DFT results

We ran HSE06 on r²SCAN geometries on a Zn atom (bonded to 4 O at 1.91 to 2.13 Å) in amorphous In-Ga-Zn oxide (In:Ga:Zn = 1:1:2) (defect-free, quenched sample 8) (remark: such values missed their lab check; a learned potential made the glass) and found that its ⁶⁷Zn quadrupolar coupling constant C_Q is 25.6 MHz. We ran harmonic transition-state theory on RPBE//rev-vdW-DF2 on HCOOH* → CHOH* + O* on acac-precovered Ir(111) (3.1 acac/nm²) (1.61 nm² cell, acac: acetylacetonate) (remark: the layer has a lower arrangement that the search missed; counts from the reactant's rearranged layer; the top may be too high, as its layer is in a higher form than the reactant's; the search may have missed a lower arrangement of the layer) and found that its base-10 logarithm of the reaction probability per incident gas molecule at 300 °C, if not blocked by the layer is -29.7. We ran hybrid DFT (HSE06) on Re replacing Al (Re_Al) in α-aluminum oxide (charge -1, spin 1/2, about C1 symmetry, nucleus: O with 3 Al at 1.81 to 1.93 Å and 1 Re at 2.09 Å, 2.09 Å from the atom with the most spin) and found that its ¹⁷O hyperfine coupling (Axx + Ayy + Azz)/3 is -2.03 MHz, its A_dip(¹⁷O) (A∥ = A_iso + 2A_dip) is -5.74 MHz, its CQ(¹⁷O) is 2.87 MHz, its quadrupole asymmetry parameter is 0.53, its Voronoi spin population of the atom is 0.049 electrons and its PAW-sphere p spin population of the atom is 0.015 electrons. We ran r²SCAN on HSE06 geometries on F on O's site next to a vacancy of Ge in alpha-quartz GeO2 (P3121) (charge 0, spin 1/2, about C1 symmetry, nucleus: O with 1 O at 1.45 Å and 1 Ge at 1.81 Å, part of the defect, 2.86 Å from the atom with the most spin) (remark: in a test radical the isotropic part was over 25% off the all-electron value) and found that its ¹⁷O hyperfine coupling (Axx + Ayy + Azz)/3 is -10.7 MHz and its A_dip(¹⁷O) (A∥ = A_iso + 2A_dip) is -5.46 MHz. When a C atom (in CO; bonded to O, and to Co of the surface; one of 2 alike) of the adsorbed product of the step Co(C5H5)(CO)* → Co(C5H5)* + CO* (earlier: CoCp(CO)2 dissociates at its bond to CO) on uncovered (0001) face of cobalt (1.19 nm⁻² coverage) is calculated with RPBE ΔSCF on r²SCAN+rVV10 geometries (remark: its lab check passed, but had no case like this; the product may have lower forms), the C 1s core-level binding energy relative to EF (calibrated against one experimental peak) is 285.61 eV. When Zn on Y's site in cubic Y2O3 (Ia-3) (on the Y site with 6 O neighbours at a mean 2.28 Å, net spin 2 μB at charge +1 and 1 μB at charge 0) is calculated with DFT (r2SCAN) (remark: the same atoms are lower as another defect; this method missed its lab check), the (+/0) level relative to the valence band maximum is 0.20 eV and the (+/0) level's depth below the conduction band minimum is 4.47 eV. We ran DFT (r2SCAN) on vacancy-mediated migration of Bi in NbN (niobium mononitride) (P-6m2) (substitutional on the Nb site, paired with a Nb vacancy, chemical potentials limited by the elemental phases or spontaneous vacancy formation, competing compounds neglected) (remark: this method missed its lab check; diffusion in real samples may be far faster) and found that its diffusion activation energy at the equilibrium vacancy concentration under Nb-rich conditions is 6.22 eV and its diffusion activation energy at the equilibrium vacancy concentration under N-rich conditions is 3.56 eV. When an O atom (neighbours Zn at 1.91 Å (which has 4 O), Zn at 1.93 Å (4 O), Zn at 1.96 Å (4 O); 3.11 Å from the defect) at an O vacancy (charge +2; the missing O was bonded to 2 In and 2 Zn; nearest metals Zn at 1.8 Å, In at 2.6 Å, Zn at 2.6 Å, In at 2.7 Å and In at 3.4 Å) in amorphous indium gallium zinc oxide with an atomic ratio of In:Ga:Zn = 2:1:3 is calculated with LAK ΔSCF on r²SCAN geometries (remark: not checked against measurements; a learned potential made the glass; includes a lasting rearrangement of the glass; without the cell's charged background, about 0.2 eV higher per unit of positive charge), the O 1s core-level binding energy shift relative to the O average in the defect-free film is -0.61 eV. When Na replacing Ba (Na_Ba) in rhombohedral BTO is calculated with hybrid DFT (HSE06), the nearest-neighbor Na-O distance (charge state +3) is 2.29 Å, the Na dopant offset from the lattice site at q = +3 is 0.54 Å, the nearest-neighbor Na-O distance (charge state +2) is 2.32 Å, the Na dopant offset from the lattice site at q = +2 is 0.39 Å, the nearest-neighbor Na-O distance (charge state +1) is 2.31 Å and the Na dopant offset from the lattice site at q = +1 is 0.29 Å. When a single W adatom on Ti-substituted Cu(100) (Ti in 1/4 of the top layer) is calculated with DFT (PBEsol) (remark: the added element's arrangement is assumed), the shortest distance to an Cu atom at the transition state of the lowest-barrier hop is 2.34 Å, the adatom z coordinate at the saddle point of the easiest hop, with the clean surface's topmost atom at z = 0 is 1.29 Å, the Bader charge at the saddle point for the most favorable hop is -0.37 e and the Hirshfeld spin moment (absolute value) of the diffusing adatom at the top of the lowest hopping barrier is 0.03 μB. We ran HSE06 ΔSCF on r²SCAN+rVV10 geometries on a C atom (in C2H3O2, which has no bond to the surface; bonded to 2 O and C) of reacted acetic acid (split into C2H3O2 (with no bond to the surface) and H (on N)) on AlN(10-10) surface with every topmost Al capped by one NH2 and every topmost N by one H (1.08 nm⁻² coverage) (remark: not checked against measurements; other products may be lower) and found that its C 1s core-electron binding energy shift (ΔCEBE) relative to C bound to 2 O and C in an isolated AcOH molecule is -3.23 eV. When an isolated 1.09 nm thick (110) slab of TaN (tantalum mononitride) (Fm-3m) (conduction along [1-10] at 300 K, 7 atomic planes thick) is calculated with PBEsol on rescaled r²SCAN geometries (remark: not checked against measurements), the ballistic conductance per unit width at E − EF = -0.2 eV is 9.60 G₀/nm, the ballistic conductance per unit width at E − EF = -0.1 eV is 10.4 G₀/nm, the ballistic conductance per unit width at E − EF = +0.1 eV is 9.16 G₀/nm and the ballistic conductance per unit width at E − EF = +0.2 eV is 9.14 G₀/nm. We ran PBEsol with a finer k-mesh on r²SCAN+rVV10 geometries on a tetragonal P4mm BaTiO3(001) slab between two VN(001) contacts held at the same potential (16 cation planes thick, ending in TiO2 below and BaO above, rock-salt VN strained to fit the film, abrupt single-domain model, at the bottom electrode) (remark: the same calculation in r2SCAN+rVV10 missed its lab check; carriers spilled into the film in r2SCAN+rVV10, so barriers and fields reflect a pinned band edge, not the interface; includes any change in the interface's bonding) and found that its change in electron barrier height on polarisation reversal (pointing away from the electrode minus towards it) is -0.07 eV. We ran r²SCAN+rVV10 on rev-vdW-DF2 geometries on an ordered monolayer of the silanetriol C11H24O3Si (O-H* + R-Si(OH)3 → O-Si(OH)2R* + H2O, R = undec-10-enyl) on 4H-polytype SiC(0001) with every topmost Si atom bearing one OH (3.49 molecules/nm², 2 per cell) (remark: this kind of calculation missed its lab check; on the hexagonally stacked one of this polytype's two terraces; such changes were mostly too negative; the silanes aren't cross-linked; the uncoated slab has two close forms, which differ in work function) and found that its work function shift relative to the uncoated surface, from the vacuum potential step in the absence of band bending is 1.07 eV. We ran DFT (r2SCAN) on Al on Ge's site next to interstitial F in diamond-cubic Ge (Fd-3m) (at the measured lattice, charge -2, C3v symmetry, atom: the defect's F, with 1 Al and 9 Ge as neighbours) and found that its maximum eigenvalue of the atom's 3×3 on-site Hessian block (all other atoms frozen) is 11.9 eV/Å², its second-largest eigenvalue of the single-atom Hessian (all other atoms frozen) is 3.89 eV/Å² and its on-site force constant along the softest direction (all other atoms fixed) is 3.86 eV/Å². We ran r²SCAN molecular dynamics on one impact of a neutral 50 eV Ar atom on hydroxylated m-HfO2(-111) slab, 2.3 OH nm⁻² terminal and 2.3 OH nm⁻² bridging, after exchanging 3.1 OH per nm² for Cl (incident normal to the surface, aimed at a point 0.1 Å from the highest Hf atom, on a line 1.87 Å from O at the top and 0.10 Å from Hf 1.0 Å under the top, slab at 0 K, depths below the host's highest atom, with negative values above it) (remark: the pseudopotentials make the closest collision's repulsion too high; one trajectory, not a mean) and found that its projectile depth position (t = 24.6 fs) is -0.34 Å, its projectile depth position (t = 33.2 fs) is -0.89 Å, its projectile depth position (t = 39.6 fs) is -1.51 Å, its projectile depth position (t = 45.9 fs) is -2.12 Å and its projectile depth position (t = 52.3 fs) is -2.74 Å. We ran harmonic transition-state theory on r²SCAN+rVV10//rev-vdW-DF2 on the reaction CH3CH2I* → C2H5* + I* on Rh(111) precovered with 3.0 PF3 per nm² (1.01 nm² cell) (remark: the same calculation in rev-vdW-DF2 missed its lab check on clean surfaces' barriers; the slab's lower magnetic state isn't used) and found that its log10(kf/s⁻¹) at 200 °C is 7.3, its log10(kf/s⁻¹) at 300 °C is 8.2, its log10(kf/s⁻¹) at 400 °C is 8.8 and its 300 °C reverse rate constant per site at unit coverages, log10(k/s⁻¹) is -4.2. When the O recoil in InGaZnO4 (IGZO) (layered Ga/Zn-ordered phase, b < a < c, coordinated to 1 Ga + 3 In, 182 atoms, T = 0 K, direction [-1 0.49 -0.37] at 60° to the closest bond, passing 0.8 Å from the Zn atom 3.7 Å along the path, one run at 20.6 eV recoil) is calculated with r²SCAN molecular dynamics, the final distance of the primary recoil atom from its original lattice site is 2.6 Å. We ran rev-vdW-DF2 on solid Zr(C8H14NO2)2(NEt2)2 (C8H14NO2 has SMILES COCCN=C(C)C=C(C)[O-]) (molecular crystal, space group P21/c, 4 formula units per primitive cell) and found that its mean distance between bonded zirconium and oxygen atoms is 2.091 Å, its mean distance between bonded zirconium and nitrogen atoms is 2.250 Å, its shortest H···H contact between neighboring molecules is 2.20 Å, its minimum intermolecular C–H distance is 2.79 Å and its minimum intermolecular O–H distance is 2.68 Å. When As-substituted zinc blende Al0.75Sc0.25N (4.17% of anion sites) (zero stress, one Al36Sc12N46As2 special quasirandom structure (SQS)) is calculated with HSE06 on r²SCAN+rVV10 geometries (remark: this method missed its lab check), the calculated bandgap (counting any defect levels) is 2.98 eV. When an adsorbed S atom on NbSi2(10-12) with Si termination (S coverage 1.0 atoms/nm², lowest-energy site) is calculated with r²SCAN+rVV10 on rescaled rev-vdW-DF2 geometries (remark: the same calculation in rev-vdW-DF2 missed its lab check on pure metals), the E_ads(S) vs. H2S(g) − H2(g) (exothermic if < 0) is -2.18 eV. We ran TASK on S on As's site with added H near the interface of Al2O3 on As-terminated In0.5Ga0.5As(001) (d = 4.0 Å into In0.5Ga0.5As, interface 1: upper As-term. In0.5Ga0.5As(001)/Al2O3) (remark: one site in one model; shallow levels aren't counted) and found that its lowest-energy charge state over the entire In0.5Ga0.5As bandgap is 0.00 e. When a surface Ti atom (bonded to 5 N and H; 0.2 Å below the adsorbate-free surface's top heavy atom) beside the adsorbed product of the step Ta(NtBu)(NEt2)3 → Ta(NtBu)(NEt2)2* + NEt2* on clean (100)-oriented TiN surface (0.86 nm⁻² coverage) is calculated with r²SCAN+rVV10 (remark: the product may have lower forms), the min. Ti-N bond distance is 2.01 Å, the largest bonded Ti–N distance is 2.14 Å and the bond length d(Ti-H) is 2.17 Å. We ran DD-PBE0 + transition-state theory with r²SCAN prefactors on an H-occupied O vacancy in amorphous Sn-Zn oxide with Sn:Zn = 1:2 (averaged across sites) (remark: a learned potential made the glass; not checked against measurements) and found that its log10 hopping rate [s⁻¹], metal-bound H to OH, lowest-Ea hop, charge state +1, 100 °C is 0.5, its log10 hopping rate [s⁻¹], metal-bound H to OH, lowest-Ea hop, charge state +1, 250 °C is 4.1 and its log10 hopping rate [s⁻¹], metal-bound H to OH, lowest-Ea hop, charge state +1, 400 °C is 6.2. We ran ωB97M-V/C-PCM//B3LYP-D4 on the aqueous cleavage of the Si-O bond of SiF-O at a corner of the cube Si8O12, whose other corners bear H (a cluster model of SiO2) by water (alternative associative route rather than the lowest found, in neat water with 3 additional explicit waters) (remark: this method missed its lab check) and found that its Gibbs free energy barrier at 25 °C (largest rise from the reactants or any preceding minimum) is 79.9 kJ mol⁻¹. We ran RPBE//rev-vdW-DF2 on the reaction 5 MoCl5(g) + 37 SiHCl3(g) → Mo5Si3(s) + 34 SiCl4(g) + 37/2 H2(g) (remark: this method missed its lab check, putting depositions too far uphill) and found that its electronic contribution to the reaction energy is -14.93 eV, its reaction free energy ΔG(T = 200 °C, pi = 1 bar for each gas) is -17.63 eV, its reaction free energy ΔG(T = 300 °C, pi = 1 bar for each gas) is -18.03 eV and its reaction free energy ΔG(T = 400 °C, pi = 1 bar for each gas) is -18.45 eV. When the etch step (*O)2Si(OH)2 + H2O(g) + H2O(g) → (*O)Si(OH)3 + *OH + H2O(g) (H2O breaking the Si-O back bond, with a second H2O as the proton's relay; once the site has reacted with 1 H2O) on α-quartz SiO2(10-10) surface with 7.6 vicinal Si-OH groups per nm² (supercell cross-section 1.31 nm²) is calculated with r²SCAN+rVV10 (remark: charges from the smooth valence density), the Bader charge QB (reacting Si, TS) is 3.24 e. We ran r²SCAN ΔSCF on HSE06+D3(BJ) geometries on a W atom (bonded to 1 H at 1.86 Å and 5 Se at 2.47 to 2.57 Å; bonded to the added H; 3.2 Å into the monolayer WSe2 from the other interface) at a Se vacancy with added 2 H (charge 0; 2.0 Å into the monolayer WSe2 from the interface) in a stack of amorphous HfO2 on monolayer WSe2 (remark: atoms' shifts narrowly missed their lab check; one small model of the interface) and found that its ΔBE W 4f vs. the mean reference line in pristine monolayer WSe2 is 0.14 eV. When an O atom (bonded to 2 In and 2 Zn; 3.24 Å from the defect) at interstitial H (charge -1; as H on metal; nearest metals Zn at 1.6 Å, In at 2.0 Å, Zn at 2.4 Å, Zn at 2.6 Å and Zn at 3.2 Å) in amorphous indium gallium zinc oxide with an atomic ratio of In:Ga:Zn = 5:1:6 is calculated with DFT (r2SCAN) (remark: not checked against measurements; a learned potential made the glass; usually not the lowest form at this charge; includes a lasting rearrangement of the glass; without the cell's charged background, about 0.2 eV higher per unit of positive charge; with the core hole its sign may differ), the initial-state O 1s core-level binding energy shift relative to the O average in the defect-free film is 0.27 eV and the initial-state O 1s core-level binding energy shift relative to the same atom in the defect-free structure is 0.11 eV. We ran DFT (r2SCAN) on a dangling bond on an N atom bonded to three Ga, near the HfO2–GaN(0001) interface (1.2 Å into the GaN from interface 2, the N face, (000-1), of GaN against HfO2, total charge 0, reaction: N• + H2 → N-H + H) (remark: one path at one site in one model; the released atom ends up bonded, not free; the products have a lower arrangement; only H's modes are counted; not checked against measurements) and found that its zero-point vibrational energy (ZPVE) correction to the forward barrier height, with H is -0.084 eV, its ΔE_ZPE‡ (forward, D) is -0.059 eV, its ZPE correction to the reverse activation energy (H) is -0.288 eV, its zero-point contribution to the barrier of the back reaction with deuterium is -0.204 eV, its reaction-energy shift from zero-point motion for ¹H is 0.204 eV and its difference in zero-point energy between products and reactants, with deuterium is 0.145 eV. When an O atom (bonded to 2 In and 2 Zn at 1.99 to 2.19 Å) in amorphous InZnO_x (In/Zn = 5/1) (defect-free quenched configuration #3) is calculated with HSE06 on r²SCAN geometries (remark: such values missed their lab check; a learned potential made the glass), the NQCC C_Q for ¹⁷O is 1.30 MHz. When P on N's site next to a vacancy of N in wurtzite GaN (P63mc) (net spin 1 μB at charge 0 and 0 μB at charge -1) is calculated with DD-r²SCAN (remark: such values missed their lab check), the optical ionization energy (vertical) for electron detrapping from charge -1 is 1.30 eV and the vertical photoluminescence energy for hole capture at charge -1 is 2.39 eV.